| Formula | Symmetry | Method | Result |
|---|---|---|---|
| cubic HfNi4Ir | No. 216 | r²SCAN | avg. Bader charge (Hf) 1.82 e; avg. Bader charge (Ni) -0.22 e; avg. Bader charge (Ir) -0.96 e |
| monoclinic Cr2ZrSe4 | No. 12 | r²SCAN | number of 3d electrons per chromium atom in filled states 4.8; Cr 3d-band center vs. E_F (occupied states) -2.65 eV; number of 4d electrons per zirconium atom in filled states 2.9; number of 4p electrons per selenium atom in filled states 4.6; Se 4p-band center vs. E_F (occupied states) -4.00 eV |
| trigonal CaTiTeO6 | No. 163 | r²SCAN | B/G 2.06; longitudinal acoustic velocity 6.39 km/s; shear wave velocity 3.47 km/s; mean acoustic wave velocity 3.87 km/s; Debye temperature T_D 493 K; lower limit of lattice thermal conductivity 1.4 W m⁻¹ K⁻¹ |
| rhombohedral Li4Hf3S8 | No. 166 | r²SCAN | in-plane (ab) hole effective mass 0.60 m_e; hole effective mass along the c axis 7.0 m_e |